Calculations on Sb on B's site beside an adatom of H in free-standing monolayer h-BN with HSE06 hybrid DFT (remark: depends on the cell's size; a lower bound, as the guest's own compounds aren't counted; not checked against measurements) yield a formation energy when neutral (B-rich, with Sb from solid Sb and H from H2 gas) of 5.17 eV and a formation energy when neutral (N-rich, with Sb from solid Sb and H from H2 gas) of 2.50 eV. Calculations on Si on Ga's site in free-standing monolayer GaTe with HSE06 hybrid DFT (remark: not checked against measurements) yield a formation energy when neutral (from diamond-structure Si and solid Ga) of 2.05 eV. With HSE06 hybrid DFT, we obtain for the Rh_Pt–V_Se complex in free-standing monolayer 1T-PtSe2 (remark: depends on the cell's size; a hybrid suits the metal reservoir poorly; a lower bound, as the guest's own compounds aren't counted; not checked against measurements) a formation energy at q = 0 under platinum-rich conditions with face-centered cubic rhodium as the Rh source of 1.12 eV and a formation energy at q = 0 under selenium-rich conditions with face-centered cubic rhodium as the Rh source of 0.35 eV. Calculations on an adjacent Re-on-Mo and O-on-Te substitution pair in suspended monolayer 2H-MoTe2 with r2SCAN+rVV10 (remark: a lower bound, as the guest's own compounds aren't counted; not checked against measurements) yield a defect formation energy (DFE) at q = 0, Mo-rich, with Re relative to hcp Re and O relative to O2 gas of -0.63 eV and a defect formation energy (DFE) at q = 0, Te-rich, with Re relative to hcp Re and O relative to O2 gas of -0.96 eV. With rev-vdW-DF2, we obtain for H adatom on free-standing monolayer TiS3 (remark: depends on the cell's size; a carrier spreads over the cell; the same atoms are lower as another defect; not checked against measurements) an E_form (neutral, from H2 gas) of 0.70 eV. With HSE06 hybrid DFT, we obtain for As adatom on a freestanding 2H-WS2 monolayer (remark: not checked against measurements) a ΔH_f (neutral, Δμ_As = 0, bulk As reference) of 2.71 eV. Calculations on a 2% biaxially compression-strained free-standing 2H-WSe2 monolayer carrying a single Ni adatom with HSE06 hybrid DFT (remark: a hybrid suits the metal reservoir poorly; not checked against measurements) yield a formation energy of the neutral defect relative to bulk fcc Ni of 2.13 eV. With HSE06 hybrid DFT, we obtain for In-site Nb in free-standing InSe single layer (remark: not checked against measurements) a charge-neutral formation energy with chemical potentials from bcc Nb and solid In of 1.50 eV.